First-principles data

wurtzite AlP (space group P6_3mc, No. 186); vdW-DF-C09 (remark: without LO-TO splitting); highest zone-center phonon: 435 cm⁻¹
LiI (space group P6_3mc, No. 186); r2SCAN+D3(BJ); shear modulus (Hill average): 5.52 GPa; Young's modulus (Hill average): 14.96 GPa; elastic constant C11: 24.84 GPa; elastic constant C12: 14.28 GPa; elastic constant C13: 12.40 GPa; vs expt.: LiI (NaCl structure, Fm-3m): Young's modulus = 27.45 GPa (polycrystal, 298 K, Voigt-Reuss-Hill average of single-crystal constants, from single-crystal elastic constants); LiI (rock salt, Fm-3m): shear modulus = 10.89 GPa (single crystal, 295 K, Hill average of single-crystal constants, ultrasonic pulse)
ZrFe6Ge6 (space group P6/mmm, No. 191), -1.2% (11-20) biaxial strain; LDA (VWN); theoretical band gap: 0.0 eV
Ti3Al5 (space group Pmmm, No. 47), -1.5% (001) biaxial strain; DFT-r2SCAN; density of states within about 0.2 eV of the Fermi level: 0.535 states/eV per atom; energy relative to the unstrained cell: 5.730 meV/atom; mean in-plane stress, positive in tension: -3.705 GPa
HfSe2, 2D form, strained +1.6% along both in-plane axes; DFT-PBEsol; energy relative to the unstrained cell: 5.164 meV/atom; mean in-plane stress, positive in tension: 1.306 N/m
Nb4TaC2N3 (space group P-6m2); MACE-MPA-0 (machine-learned potential); elastic constant C44: 82.63 GPa; Poisson's ratio (Hill average): 0.339; longitudinal speed of sound in a polycrystal: 7.448 km/s; transverse speed of sound in a polycrystal: 3.675 km/s; elastic Debye temperature: 548.2 K
fluorite-type CoSi2 (space group Fm-3m, No. 225), (111) plane strained biaxially by -2.25%, remaining dimensions unchanged; DFT-PBEsol (remark: without LO-TO splitting); highest zone-center phonon: 380 cm⁻¹
PbSnSSe (space group Pm); B3PW91; theoretical smallest direct gap: 1.801 eV
NiAl7 (space group I4/mmm, No. 139), +3.6% (001) biaxial strain; DFT-PBEsol (remark: doubtful); energy relative to the unstrained cell: 25.49 meV/atom
Li6Ni2Tl3 (space group R-3m); DFT-PBE; volume: 16 Å³ per atom
VTaNb2N4 (space group P-6m2), P-6m2 order with 9% unlike pairs; WC; theoretical band gap: 0.0 eV
ordered In0.5Al0.5Te (space group R-3m, No. 166); PET-MAD-S 1.6 (machine-learned potential); shear modulus (Hill average): 21.68 GPa; Young's modulus (Hill average): 55.09 GPa; elastic constant C11: 76.92 GPa; elastic constant C12: 28.21 GPa; elastic constant C13: 27.08 GPa; elastic constant C33: 49.51 GPa
MoNbAg2Al4 (space group Pmm2), -2.4% biaxial strain in the (100) plane; DFT-PBEsol; density of states within about 0.2 eV of the Fermi level: 0.616 states/eV per atom; energy relative to the unstrained cell: 8.776 meV/atom; mean in-plane stress, positive in tension: -3.779 GPa
Hf5C3Si2 (space group C2/m, No. 12), 3 GPa; DFT (LDA); density of states within about 0.2 eV of the Fermi level: 0.254 states/eV per atom
LaVO2S (space group P4/mmm, No. 123); SevenNet-l3i5 (machine-learned potential); shear modulus (Hill average): 42.39 GPa; Young's modulus (Hill average): 116.5 GPa; elastic constant C11: 230.7 GPa; elastic constant C12: 207.3 GPa; elastic constant C13: 74.09 GPa; elastic constant C33: 239.6 GPa
Mg2ZnO3 (space group P-3m1); LDA (VWN); hole mass (harmonic mean over directions): 1.076 m_e
RuCo (space group Pm-3m, No. 221); DFT-PBE (remark: doubtful: it includes the strain energy of another functional's geometry); energy relative to the Cmmm structure: -33.46 meV/atom
CaMgB8 (space group Pmn2_1, No. 31); DFT-PBE; volume: 9 Å³ per atom
KHF2 (space group I4/mcm, No. 140), +2.4% (110) biaxial strain; PET-OMAD-S (machine-learned potential); energy relative to the unstrained cell: 2.705 meV/atom; mean in-plane stress, positive in tension: 1.314 GPa
HfTi2VO8 (space group P-4m2); DFT-PBEsol; magnetic moment: 0.1 μB per atom
Na3AlP2 (space group C2/c, No. 15); DFT-r2SCAN (remark: doubtful); hole mass (harmonic mean over directions): 1.574 m_e
Ge3Si (space group P-4m2), -1% biaxial strain in the (100) plane; rVV10; volume: 23 Å³ per atom
In4PAs2Sb (space group Pm); DFT-PBEsol; lattice constant a: 7.529 Å; lattice constant b: 4.343 Å; lattice constant c: 7.539 Å; density: 5.443 g/cm³; mean distance to the nearest neighbour: 2.621 Å; β of the conventional cell: 109.5 °
HfGeSi4N8 (space group Pm, No. 6); revPBE (remark: doubtful: it includes the strain energy of another functional's geometry); formation energy: -0.7 eV per atom